| crystal | symmetry | functional | result |
|---|---|---|---|
| tetragonal CuBO₂ | I4̄2d | HSE06 hybrid DFT | Young's modulus in HSE06 252 GPa; shear modulus in HSE06 97 GPa; bulk modulus 219 GPa |
| MgBe3GeB3P3O18 | P-6c2 | HSE06 hybrid DFT | Young's modulus in HSE06 256 GPa; shear modulus in HSE06 100 GPa; bulk modulus in HSE06 191 GPa; Young's modulus over density 85.3 GPa cm³/g |
| ScIn5Al6O18 | Pmc21 | HSE06 hybrid DFT | Young's modulus in HSE06 302 GPa; shear modulus in HSE06 119 GPa; bulk modulus 222 GPa |
| MgBe3O4 | Pca21 | HSE06 hybrid DFT | Young's modulus in HSE06 305 GPa; shear modulus in HSE06 123 GPa; bulk modulus in HSE06 194 GPa; Young's modulus over density 98.3 GPa cm³/g |
| hexagonal TiVO₂ | P6₃/mmc | HSE06 hybrid DFT | Young's modulus in HSE06 326 GPa; shear modulus in HSE06 137 GPa; bulk modulus 177 GPa |
| BeAs2O6 | P-31m | HSE06 hybrid DFT | Young's modulus in HSE06 194 GPa; shear modulus 73.4 GPa; bulk modulus in HSE06 180 GPa |
| monoclinic BaV₃O₈ | P2₁/m | HSE06 hybrid DFT | Young's modulus in HSE06 81 GPa; shear modulus in HSE06 31 GPa; bulk modulus 66 GPa |